Relaxed structures from a DFT study of an O vacancy near the interface of SiO2 on Si0.75Ge0.25(001) strained to Si

They can include metastable forms and reference structures, such as a clean host or a free molecule. Learned potentials proposed many of the starting structures, and made any amorphous part.

A reaction's end (Ge20H9NO68Si113), relaxed in r2SCAN:
211
Lattice="10.8886 0 0 0 10.8886 0 0.5327 0.1803 30.2467" pbc="T T T"
O 2.799 8.174 0.114
O 8.299 2.684 0.224
Si 4.405 4.089 0.6
Si 1.636 7.08 0.556
Si 3.931 9.29 0.584
Si 1.272 1.26 0.685
Si 7.231 1.524 0.722
Si 9.13 9.082 0.743
Si 9.409 3.762 0.808
Si 7.444 7.354 0.753
Si 2.806 5.395 1.808
Si 2.826 0.018 1.935
Si 0.09 8.181 1.949
Si 5.567 8.186 1.923
Si 5.674 2.74 2.025
Si 8.307 5.501 1.964
Si 10.922 2.597 2.142
Si 8.277 10.831 2.082
Si 4.191 6.756 3.237
Si 4.206 1.382 3.304
Si 1.494 4.055 3.291
Si 1.469 9.537 3.32
Si 6.985 4.123 3.383
Si 9.695 6.787 3.364
Si 6.839 9.533 3.395
Si 9.605 1.268 3.496
Si 2.866 8.157 4.64
Si 2.868 2.745 4.69
Ge 0.14 5.395 4.747
Ge 5.523 5.429 4.727
Si 8.291 8.172 4.698
Si 8.307 2.741 4.77
Ge 0.121 10.81 4.818
Ge 5.502 10.897 4.779
Ge 1.515 1.382 6.138
Si 4.183 4.063 6.146
Ge 1.534 6.822 6.122
Ge 6.939 6.823 6.133
Si 4.151 9.485 6.134
Ge 6.927 1.396 6.169
Si 9.66 4.046 6.171
Si 9.608 9.467 6.177
Si 5.547 2.748 7.545
Si 2.869 5.436 7.537
Si 8.303 5.419 7.517
Si 11.003 8.146 7.525
Si 5.545 8.181 7.524
Si 2.842 10.863 7.526
Si 8.294 10.875 7.542
Si 11.015 2.714 7.553
Si 4.185 1.371 8.871
Si 9.639 1.36 8.919
Si 1.514 4.06 8.895
Si 6.95 4.075 8.901
Si 4.207 6.818 8.912
Si 9.652 6.783 8.88
Si 1.477 9.506 8.889
Si 6.919 9.524 8.895
Si 8.3 8.156 10.227
Si 2.886 2.732 10.276
Si 8.303 2.74 10.298
Ge 5.577 5.43 10.302
Ge 11.008 5.399 10.275
Si 2.855 8.195 10.279
Ge 5.528 10.903 10.273
Ge 10.998 10.854 10.305
Ge 1.54 1.366 11.693
Ge 6.894 1.41 11.712
Si 4.223 4.057 11.71
Si 9.662 4.061 11.714
Ge 1.521 6.788 11.682
Ge 6.981 6.83 11.71
Si 9.6 9.466 11.661
Si 4.171 9.562 11.695
Si 10.952 8.103 13.025
Si 5.564 8.238 13.018
Si 8.225 10.819 13.003
Si 11.05 2.721 13.063
Si 2.922 5.433 13.083
Si 8.344 5.432 13.111
Si 5.542 2.77 13.185
Si 2.869 10.903 13.154
Si 9.614 1.287 14.258
Si 1.437 9.428 14.343
Si 1.569 4.061 14.43
Si 4.279 6.886 14.397
Si 6.983 4.136 14.518
Si 9.659 6.803 14.517
Si 6.88 9.533 14.461
Si 4.195 1.406 14.601
Si 10.91 10.76 15.599
Si 8.38 2.648 15.71
Si 2.823 8.157 15.739
Ge 11.102 5.415 15.842
Si 8.288 8.229 15.823
Ge 5.789 5.747 15.87
Si 3.046 2.984 15.972
Ge 5.577 10.899 15.974
O 1.084 0.908 16.302
Si 10.075 3.622 16.996
Si 4.232 4.613 17.121
Si 9.431 9.774 17.113
Si 7.311 1.178 17.187
Si 1.826 6.576 17.156
Si 3.974 9.562 17.192
Si 0.819 2.018 17.453
O 2.325 2.638 17.468
Ge 6.974 7.187 17.53
O 3.045 5.612 17.688
O 8.389 10.924 17.68
H 3.03 10.493 17.872
O 5.055 4.012 18.394
H 9.629 3.997 18.351
O 10.012 8.986 18.434
O 6.852 2.059 18.485
O 1.121 7.225 18.476
Si 5.402 8.542 18.722
O 0.337 1.208 18.773
Si 6.356 3.446 19.163
Si 10.658 7.713 19.207
O 7.58 4.519 19.252
O 9.619 6.456 19.29
Si 8.017 6.091 19.454
O 5.964 9.903 19.481
O 5.009 7.516 19.953
Si 10.968 1.335 20.359
O 5.871 3.128 20.656
O 11.086 8.23 20.687
O 9.387 1.336 20.759
O 0.714 2.748 20.795
O 4.632 0.822 21.019
O 7.702 6.455 21.007
Si 5.688 10.49 20.971
O 0.734 10.895 21.039
O 3.279 3.018 21.272
O 7.072 0.202 21.519
Si 4.726 2.368 21.496
O 1.7 5.114 21.507
Si 4.837 7.708 21.575
Si 10.945 9.541 21.633
Si 1.806 3.487 21.727
Si 8.622 0.381 21.837
O 9.354 9.824 21.816
H 9.263 4.42 21.912
O 3.273 7.348 21.86
O 5.107 9.286 21.882
H 10.116 5.796 22.144
N 9.376 5.219 22.531
Si 2.427 6.156 22.527
O 5.804 6.839 22.524
Si 7.343 6.135 22.618
O 5.198 2.516 23.038
O 6.941 4.564 22.966
O 0.735 9.234 23.061
O 1.382 3.046 23.224
O 8.75 1.04 23.3
O 3.467 5.223 23.344
H 9.715 4.848 23.414
O 1.327 6.735 23.56
Si 6.167 3.499 23.893
H 1.868 3.372 23.991
Si 0.533 8.03 24.125
O 9.865 7.643 24.189
Si 8.055 1.201 24.747
O 7.169 2.553 24.745
Si 8.406 7.096 24.66
Si 3.874 5.1 24.893
O 5.275 4.321 24.965
O 7.145 10.775 25.081
O 2.67 4.201 25.522
O 3.972 6.565 25.546
O 8.702 5.77 25.616
O 1.078 8.471 25.569
O 7.814 8.28 25.656
O 9.272 1.389 25.795
H 2.62 10.462 25.859
O 5.337 8.841 25.95
Si 6.822 9.508 26.059
O 0.711 2.671 26.397
Si 4.448 7.662 26.639
Si 1.975 9.365 26.588
Si 1.997 3.546 26.84
Si 10.103 2.233 26.889
Si 8.928 5.207 27.124
O 9.297 3.618 27.173
O 3.119 8.384 27.227
O 3.108 2.605 27.54
O 5.278 4.137 27.636
O 6.925 10.139 27.569
O 1.014 9.991 27.731
O 1.604 4.761 27.82
O 10.159 6.029 27.826
O 5.297 6.833 27.758
O 5.366 1.419 27.937
O 7.557 5.433 27.95
O 10.3 1.223 28.148
Si 4.562 2.796 28.221
Si 5.984 5.455 28.289
Si 6.161 0.189 28.658
Si 0.528 5.54 28.739
Si 10.977 10.777 28.796
O 9.881 9.746 29.41
O 1.329 6.741 29.475
O 5.112 10.148 29.48
H 7.705 7.295 29.563
O 7.223 0.891 29.653
O 4.415 3.092 29.81
O 10.834 4.482 29.803
H 2.323 2.384 29.937
O 5.772 5.345 29.902
O 0.953 0.318 30.089

A reaction's end (Ge20H9NO68Si113), relaxed in r2SCAN:
211
Lattice="10.8886 0 0 0 10.8886 0 0.5327 0.1803 30.2467" pbc="T T T"
O 2.802 8.244 0.198
O 8.321 2.772 0.295
Si 1.277 1.307 0.739
Si 4.377 4.164 0.727
Si 1.649 7.153 0.656
Si 9.143 9.157 0.744
Si 3.908 9.374 0.684
Si 7.229 1.66 0.845
Si 7.45 7.427 0.764
Si 9.456 3.818 0.886
Si 2.785 5.46 1.905
Si 2.804 0.08 2.027
Si 8.316 5.574 1.981
Si 5.573 8.24 1.952
Si 0.076 8.255 1.999
Si 5.663 2.829 2.137
Si 8.276 10.891 2.105
Si 10.921 2.617 2.217
Si 1.48 4.091 3.348
Si 4.194 6.819 3.285
Si 4.199 1.435 3.37
Si 6.997 4.213 3.437
Si 9.685 6.845 3.396
Si 1.447 9.591 3.384
Si 6.841 9.583 3.416
Si 9.589 1.299 3.55
Si 2.854 2.787 4.739
Si 2.85 8.201 4.676
Si 8.275 8.216 4.722
Ge 5.494 0.038 4.806
Si 8.29 2.785 4.8
Ge 0.113 5.432 4.774
Ge 5.515 5.49 4.771
Ge 0.096 10.846 4.874
Ge 1.514 6.849 6.137
Ge 1.498 1.419 6.168
Ge 6.909 1.429 6.186
Si 4.173 4.104 6.168
Si 9.643 4.081 6.195
Ge 6.926 6.874 6.161
Si 4.136 9.521 6.155
Si 9.583 9.493 6.206
Si 8.274 5.448 7.523
Si 2.841 5.459 7.546
Si 5.519 8.211 7.54
Si 10.975 8.16 7.533
Si 2.819 10.889 7.537
Si 10.99 2.74 7.567
Si 5.519 2.768 7.552
Si 8.264 10.898 7.553
Si 4.157 1.391 8.874
Si 9.613 1.376 8.913
Si 1.489 4.077 8.898
Si 6.922 4.091 8.888
Si 4.179 6.837 8.906
Si 9.62 6.8 8.883
Si 1.449 9.521 8.877
Si 6.889 9.546 8.902
Si 8.262 8.165 10.222
Si 2.848 2.738 10.272
Si 8.266 2.748 10.273
Ge 5.539 5.431 10.276
Ge 10.963 5.401 10.261
Si 2.815 8.2 10.256
Ge 5.492 10.914 10.266
Ge 10.964 10.857 10.283
Ge 1.477 6.788 11.643
Si 9.571 9.473 11.639
Ge 1.496 1.359 11.67
Ge 6.867 1.419 11.683
Si 4.193 4.061 11.684
Si 9.619 4.051 11.686
Ge 6.937 6.816 11.68
Si 4.125 9.562 11.66
Si 10.989 2.698 13.03
Si 2.861 5.423 13.03
Si 10.912 8.09 12.985
Si 5.499 8.211 12.962
Si 8.198 10.833 12.966
Si 5.508 2.763 13.144
Si 8.291 5.406 13.073
Si 2.817 10.883 13.115
Si 9.567 1.285 14.265
Si 4.187 6.878 14.337
Si 1.387 9.409 14.305
Si 1.516 4.034 14.36
Si 9.617 6.771 14.449
Si 6.836 9.511 14.353
Si 4.152 1.386 14.527
Si 6.94 4.109 14.489
Si 10.862 10.719 15.572
Si 8.327 2.637 15.73
Si 2.756 8.142 15.718
Si 8.23 8.204 15.701
Ge 11.054 5.379 15.768
Ge 5.68 5.712 15.763
Si 2.991 2.948 15.882
Ge 5.532 10.852 15.851
O 1.06 0.799 16.327
Si 10.084 3.579 16.957
Si 4.146 4.572 17.033
Si 9.367 9.699 17.04
Si 7.235 1.074 17.1
Si 1.75 6.53 17.104
Si 3.944 9.572 17.117
Ge 6.86 7.165 17.325
Si 0.809 1.97 17.417
O 2.312 2.591 17.391
O 2.973 5.569 17.625
O 8.329 10.847 17.608
H 3.033 10.522 17.813
O 4.932 3.89 18.283
O 6.631 1.832 18.408
H 9.816 3.979 18.352
O 0.998 7.102 18.433
O 9.923 8.887 18.355
Si 5.36 8.538 18.631
O 7.56 4.269 18.67
O 11.217 1.252 18.782
Si 6.274 3.308 18.961
Si 7.882 5.851 19
Si 10.521 7.594 19.131
O 9.437 6.369 19.183
O 6.01 9.838 19.427
O 4.812 7.556 19.828
Si 10.961 1.272 20.371
O 7.123 5.987 20.41
O 5.919 3.15 20.523
O 10.931 8.088 20.625
O 9.375 1.268 20.755
O 4.654 0.844 20.856
O 0.752 2.616 20.932
Si 5.673 10.479 20.886
O 0.679 10.752 20.931
O 3.328 3.071 21.141
Si 4.761 2.383 21.361
Si 4.721 7.733 21.45
O 7.036 0.167 21.517
Si 10.865 9.425 21.548
O 1.673 5.027 21.682
O 9.281 9.727 21.741
Si 8.598 0.307 21.816
Si 1.878 3.4 21.783
O 3.2 7.314 21.836
O 4.995 9.304 21.776
H 9.26 6.93 21.937
Si 7.113 5.918 22.028
O 5.811 6.88 22.306
N 8.671 6.348 22.509
Si 2.413 6.134 22.612
O 6.874 4.514 22.807
O 5.197 2.483 22.92
O 0.671 9.151 22.967
H 9.207 5.712 23.074
O 8.796 0.896 23.3
O 1.693 2.843 23.286
O 3.558 5.316 23.41
O 1.358 6.752 23.673
Si 6.168 3.447 23.791
H 2.11 3.285 24.033
Si 0.683 8.125 24.211
H 7.528 7.536 24.381
O 7.211 2.52 24.601
Si 8.141 1.206 24.736
O 10.077 7.83 24.707
O 5.34 4.254 24.927
Si 4.002 5.146 24.945
O 7.303 10.795 25.248
Si 8.635 7.466 25.321
O 1.514 8.76 25.424
O 2.769 4.305 25.591
O 4.222 6.588 25.628
O 9.357 1.54 25.742
O 8.726 5.944 25.92
O 5.66 8.816 26.054
H 2.907 10.734 26.161
O 0.753 2.795 26.376
Si 7.029 9.648 26.369
O 8.263 8.593 26.452
Si 4.66 7.714 26.711
Si 2.228 9.53 26.653
Si 10.176 2.306 26.89
Si 2.006 3.683 26.868
O 9.373 3.666 27.289
O 3.342 8.489 27.251
Si 8.948 5.234 27.358
O 3.039 2.734 27.66
O 5.197 4.277 27.73
O 1.563 4.914 27.802
O 1.122 9.976 27.759
O 6.903 10.375 27.797
O 5.432 6.925 27.904
O 5.288 1.565 28.021
O 10.397 1.23 28.09
O 10.111 6.095 28.111
O 7.568 5.329 28.179
Si 4.493 2.934 28.323
Si 5.996 5.508 28.445
Si 6.065 0.388 28.82
Si 11.063 10.801 28.784
Si 0.566 5.596 28.867
O 9.944 9.802 29.415
O 1.38 6.798 29.568
H 7.696 7.372 29.578
O 5.019 10.32 29.6
O 7.109 1.105 29.802
O 4.38 3.196 29.917
O 10.984 4.474 29.924
H 2.335 2.472 30.041
O 5.75 5.423 30.048
O 1.016 0.372 30.083

A reaction's end (Ge20H9NO68Si113), relaxed in r2SCAN:
211
Lattice="10.8886 0 0 0 10.8886 0 0.5327 0.1803 30.2467" pbc="T T T"
O 2.89 8.209 0.188
O 8.4 2.726 0.256
Si 1.746 7.108 0.642
Si 1.337 1.283 0.699
Si 4.454 4.111 0.672
Si 7.522 7.388 0.745
Si 9.228 9.107 0.718
Si 4.003 9.341 0.653
Si 7.315 1.589 0.771
Si 9.527 3.767 0.876
Si 2.87 5.411 1.882
Si 5.647 8.205 1.941
Si 2.868 0.048 1.982
Si 8.381 5.532 1.958
Si 0.154 8.208 1.977
Si 5.738 2.769 2.073
Si 8.352 10.847 2.074
Si 0.095 2.568 2.211
Si 4.256 1.411 3.333
Si 1.54 4.061 3.329
Si 4.261 6.785 3.269
Si 7.051 4.166 3.399
Si 9.743 6.815 3.378
Si 1.512 9.564 3.355
Si 6.908 9.558 3.399
Si 9.644 1.26 3.539
Si 2.915 2.763 4.721
Si 2.91 8.175 4.654
Si 8.335 8.193 4.712
Si 8.344 2.757 4.78
Ge 0.171 5.408 4.758
Ge 5.579 5.452 4.75
Ge 5.549 10.91 4.78
Ge 0.158 10.814 4.859
Ge 1.562 6.839 6.123
Ge 6.975 6.852 6.148
Si 4.185 9.51 6.134
Ge 1.547 1.404 6.155
Ge 6.954 1.418 6.172
Si 4.222 4.088 6.159
Si 9.688 4.065 6.178
Si 9.636 9.478 6.201
Si 5.568 2.759 7.548
Si 8.324 5.433 7.518
Si 2.888 5.453 7.537
Si 0.136 8.149 7.532
Si 5.561 8.203 7.523
Si 2.868 10.876 7.527
Si 8.309 10.892 7.543
Si 0.145 2.732 7.557
Si 4.198 1.387 8.868
Si 9.648 1.379 8.911
Si 1.524 4.082 8.89
Si 6.961 4.092 8.894
Si 4.211 6.846 8.902
Si 9.663 6.794 8.881
Si 1.493 9.52 8.879
Si 6.924 9.546 8.889
Si 8.296 8.167 10.208
Si 2.887 2.747 10.259
Si 8.303 2.752 10.287
Ge 11.005 5.407 10.274
Ge 5.576 5.453 10.271
Si 2.847 8.203 10.275
Ge 5.527 10.913 10.268
Ge 11.003 10.864 10.279
Si 9.594 9.482 11.623
Ge 1.529 1.383 11.662
Ge 6.885 1.427 11.696
Si 4.209 4.097 11.669
Si 9.648 4.071 11.704
Ge 1.495 6.807 11.68
Ge 6.968 6.841 11.685
Si 4.156 9.574 11.677
Si 11.03 2.72 13.037
Si 10.902 8.116 13.011
Si 5.537 8.233 12.988
Si 8.228 10.829 12.964
Si 5.522 2.817 13.127
Si 2.89 5.437 13.061
Si 8.317 5.441 13.09
Si 2.839 10.913 13.12
Si 9.603 1.29 14.24
Si 1.382 9.453 14.307
Si 1.527 4.063 14.404
Si 4.234 6.891 14.366
Si 6.88 9.529 14.39
Si 4.158 1.468 14.506
Si 6.954 4.146 14.493
Si 9.604 6.811 14.509
Si 10.848 10.743 15.605
Si 8.374 2.668 15.673
Si 2.765 8.178 15.681
Ge 5.603 0.103 15.784
Ge 11.062 5.422 15.811
Ge 5.712 5.722 15.838
Si 8.193 8.2 15.829
Si 2.98 2.971 15.944
O 0.977 0.868 16.391
Si 3.929 9.762 16.904
Si 10.039 3.637 16.995
Si 7.286 1.186 17.104
Si 4.147 4.596 17.088
Si 1.768 6.598 17.128
Si 9.354 9.735 17.099
O 2.275 2.619 17.444
Si 0.761 2.016 17.51
Ge 6.801 7.182 17.512
O 2.965 5.604 17.64
H 3.017 10.691 17.622
O 8.327 10.916 17.635
H 9.532 4.029 18.323
O 6.755 2.04 18.381
O 4.928 3.983 18.379
O 1.014 7.193 18.443
O 9.933 8.974 18.439
Si 5.153 8.671 18.461
O 11.214 1.28 18.884
Si 6.219 3.372 19.124
O 7.418 4.474 19.245
O 9.477 6.421 19.178
Si 10.545 7.658 19.178
Si 7.891 6.042 19.381
O 4.129 7.805 19.416
O 5.832 9.828 19.43
Si 10.831 1.198 20.447
O 5.719 2.897 20.571
O 9.216 1.084 20.69
O 10.955 8.081 20.689
O 7.635 6.422 20.957
Si 4.229 7.542 21.006
Si 5.529 10.244 20.973
O 0.586 10.714 21.048
O 4.507 0.603 21.148
O 0.518 2.534 21.136
O 5.117 6.203 21.215
O 3.141 2.852 21.253
Si 4.594 2.195 21.487
O 2.778 7.232 21.645
O 6.917 10.762 21.613
O 4.902 8.896 21.66
Si 10.82 9.361 21.667
Si 8.478 0.168 21.821
O 9.219 9.614 21.84
O 1.515 4.857 21.929
Si 1.723 3.229 21.957
Si 6.495 6.057 22.082
O 6.737 4.563 22.694
Si 2.283 6.076 22.668
O 5.101 2.462 23.008
H 8.71 7.93 22.961
O 0.556 9.101 23.118
O 8.712 0.887 23.24
H 9.214 6.36 23.169
H 6.368 7.027 23.158
O 1.63 2.632 23.45
O 3.58 5.425 23.394
N 8.794 7.163 23.612
Si 6.12 3.486 23.751
O 1.402 6.767 23.836
H 2.059 3.102 24.173
Si 0.93 8.213 24.413
O 7.241 2.615 24.52
Si 8.1 1.255 24.682
O 5.336 4.311 24.904
Si 3.969 5.157 24.934
O 7.192 10.887 25.188
Si 9.104 7.409 25.253
O 2.032 9.03 25.258
O 2.758 4.249 25.532
O 10.622 7.953 25.463
O 9.34 1.549 25.678
O 4.136 6.561 25.693
O 8.925 5.935 25.926
O 8.171 8.538 25.956
O 5.6 8.794 25.958
Si 6.99 9.615 26.184
O 0.812 2.696 26.377
H 3.214 10.853 26.51
Si 4.679 7.686 26.721
Si 2.451 9.62 26.715
Si 10.203 2.251 26.845
Si 2.062 3.605 26.845
O 9.457 3.63 27.278
Si 9.06 5.203 27.358
O 3.42 8.472 27.371
O 3.151 2.676 27.587
O 5.304 4.217 27.681
O 1.174 9.96 27.669
O 6.971 10.234 27.686
O 1.63 4.825 27.797
O 5.539 6.888 27.845
O 10.38 1.144 28.021
O 5.409 1.499 27.974
O 7.655 5.303 28.13
O 10.195 6.041 28.17
Si 4.603 2.868 28.265
Si 6.083 5.465 28.391
Si 6.19 0.291 28.737
Si 11.119 10.759 28.722
Si 0.666 5.531 28.879
O 10.041 9.736 29.386
O 1.501 6.733 29.55
H 7.755 7.339 29.56
O 5.143 10.259 29.564
O 7.264 1 29.704
O 4.468 3.138 29.857
O 11.098 4.417 29.949
O 1.087 0.383 29.991
H 2.409 2.481 30.044
O 5.815 5.38 29.993

A reaction's end (Ge20H9NO68Si113), relaxed in r2SCAN:
211
Lattice="10.8886 0 0 0 10.8886 0 0.5327 0.1803 30.2467" pbc="T T T"
O 2.895 8.212 0.188
O 8.405 2.73 0.256
Si 1.752 7.111 0.642
Si 1.342 1.288 0.699
Si 4.46 4.114 0.672
Si 7.526 7.392 0.745
Si 9.234 9.11 0.716
Si 4.007 9.345 0.653
Si 7.32 1.593 0.771
Si 9.532 3.771 0.875
Si 2.876 5.414 1.882
Si 5.652 8.21 1.941
Si 2.873 0.052 1.981
Si 8.387 5.536 1.957
Si 0.159 8.211 1.977
Si 5.744 2.773 2.073
Si 8.358 10.85 2.074
Si 0.099 2.571 2.211
Si 4.261 1.414 3.333
Si 1.546 4.064 3.328
Si 4.266 6.788 3.268
Si 7.056 4.17 3.398
Si 9.748 6.818 3.378
Si 1.518 9.568 3.354
Si 6.913 9.562 3.399
Si 9.649 1.263 3.539
Si 2.92 2.766 4.72
Ge 5.584 5.456 4.75
Si 2.915 8.179 4.653
Si 8.341 8.196 4.711
Si 8.349 2.761 4.78
Ge 0.177 5.411 4.757
Ge 5.554 10.913 4.78
Ge 0.164 10.817 4.858
Ge 1.567 6.842 6.122
Ge 6.98 6.856 6.148
Si 4.19 9.513 6.133
Ge 1.552 1.407 6.154
Ge 6.959 1.421 6.171
Si 4.227 4.092 6.158
Si 9.693 4.068 6.177
Si 9.641 9.481 6.2
Si 5.573 2.763 7.547
Si 8.329 5.437 7.517
Si 2.893 5.457 7.536
Si 0.141 8.152 7.531
Si 5.566 8.206 7.522
Si 2.873 10.88 7.526
Si 8.314 10.896 7.542
Si 0.151 2.735 7.556
Si 4.203 1.391 8.867
Si 9.653 1.383 8.91
Si 1.529 4.085 8.889
Si 6.966 4.095 8.893
Si 4.216 6.85 8.901
Si 9.668 6.797 8.88
Si 1.498 9.523 8.877
Si 6.93 9.549 8.888
Si 8.301 8.17 10.208
Si 2.892 2.75 10.258
Si 8.308 2.755 10.287
Ge 11.01 5.41 10.273
Ge 5.581 5.456 10.27
Si 2.852 8.207 10.274
Ge 5.532 10.916 10.267
Ge 11.008 10.867 10.278
Si 9.6 9.486 11.622
Ge 1.534 1.386 11.661
Ge 6.89 1.43 11.695
Si 4.215 4.101 11.668
Si 9.653 4.074 11.703
Ge 1.5 6.81 11.679
Ge 6.974 6.844 11.685
Si 4.161 9.577 11.676
Si 11.036 2.722 13.036
Si 10.907 8.119 13.009
Si 5.542 8.236 12.988
Si 8.233 10.832 12.963
Si 5.527 2.82 13.126
Si 2.895 5.44 13.06
Si 8.322 5.445 13.089
Si 2.845 10.916 13.119
Si 9.608 1.293 14.239
Si 1.388 9.455 14.305
Si 1.532 4.066 14.403
Si 4.239 6.894 14.365
Si 6.886 9.532 14.389
Si 4.163 1.471 14.505
Si 6.96 4.149 14.492
Si 9.609 6.814 14.508
Si 10.854 10.745 15.604
Si 8.379 2.671 15.672
Si 2.77 8.18 15.68
Ge 5.609 0.106 15.782
Ge 11.068 5.424 15.809
Ge 5.717 5.724 15.837
Si 8.198 8.203 15.828
Si 2.985 2.973 15.942
O 0.983 0.871 16.388
Si 3.936 9.765 16.902
Si 10.045 3.639 16.994
Si 7.291 1.189 17.103
Si 4.152 4.598 17.088
Si 1.773 6.601 17.127
Si 9.359 9.738 17.098
O 2.281 2.621 17.442
Si 0.767 2.019 17.509
Ge 6.806 7.184 17.511
O 2.97 5.606 17.638
H 3.023 10.694 17.62
O 8.333 10.919 17.634
H 9.535 4.032 18.321
O 6.761 2.043 18.38
O 4.932 3.986 18.379
O 1.019 7.196 18.441
O 9.938 8.977 18.439
Si 5.158 8.674 18.459
O 11.22 1.28 18.881
Si 6.224 3.374 19.123
O 7.422 4.477 19.245
O 9.482 6.424 19.179
Si 10.55 7.661 19.178
Si 7.896 6.044 19.38
O 4.135 7.808 19.415
O 5.838 9.831 19.428
Si 10.837 1.201 20.445
O 5.724 2.898 20.57
O 9.222 1.087 20.687
O 10.961 8.085 20.687
O 7.639 6.425 20.956
Si 4.235 7.545 21.005
Si 5.536 10.247 20.971
O 0.593 10.718 21.048
O 4.512 0.604 21.147
O 0.524 2.538 21.131
O 5.121 6.204 21.214
O 3.145 2.853 21.251
Si 4.599 2.196 21.486
O 2.785 7.237 21.645
O 6.924 10.766 21.611
O 4.911 8.897 21.659
Si 10.825 9.365 21.666
Si 8.484 0.171 21.819
O 9.225 9.617 21.837
O 1.522 4.861 21.923
Si 1.728 3.233 21.953
Si 6.499 6.057 22.08
O 6.742 4.563 22.692
Si 2.288 6.08 22.666
O 5.105 2.465 23.006
H 8.704 7.941 22.968
O 0.559 9.104 23.118
O 8.718 0.892 23.238
H 9.216 6.372 23.165
H 6.371 7.026 23.158
O 1.631 2.638 23.447
O 3.584 5.428 23.393
N 8.795 7.172 23.615
Si 6.125 3.487 23.75
O 1.407 6.77 23.833
H 2.058 3.108 24.171
Si 0.935 8.216 24.412
O 7.243 2.615 24.519
Si 8.107 1.257 24.681
O 5.343 4.315 24.901
Si 3.975 5.16 24.933
O 7.202 10.886 25.186
Si 9.111 7.411 25.255
O 2.038 9.032 25.256
O 2.765 4.25 25.532
O 10.629 7.954 25.464
O 9.345 1.553 25.678
O 4.141 6.562 25.693
O 8.933 5.936 25.926
O 8.18 8.539 25.963
O 5.609 8.794 25.957
Si 6.998 9.617 26.185
O 0.818 2.7 26.375
H 3.221 10.856 26.505
Si 4.686 7.688 26.72
Si 2.458 9.623 26.713
Si 10.209 2.254 26.844
Si 2.067 3.608 26.844
O 9.464 3.632 27.279
Si 9.066 5.205 27.358
O 3.428 8.475 27.37
O 3.155 2.679 27.589
O 5.309 4.22 27.681
O 1.182 9.965 27.668
O 6.976 10.238 27.685
O 1.635 4.828 27.795
O 5.544 6.89 27.845
O 10.387 1.147 28.02
O 5.414 1.502 27.974
O 7.661 5.306 28.129
O 10.2 6.044 28.171
Si 4.607 2.871 28.265
Si 6.088 5.467 28.391
Si 6.196 0.295 28.737
Si 11.127 10.763 28.721
Si 0.672 5.533 28.878
O 10.049 9.739 29.385
O 1.507 6.736 29.55
H 7.756 7.345 29.56
O 5.149 10.262 29.564
O 7.27 1.003 29.705
O 4.474 3.141 29.858
O 11.104 4.419 29.949
O 1.094 0.387 29.99
H 2.414 2.487 30.046
O 5.822 5.382 29.993
